* ScYLaSrO5Cl [P4/nmm, no. 129]: r2SCAN+rVV10 shear modulus of elasticity 53 GPa, Young modulus 137 GPa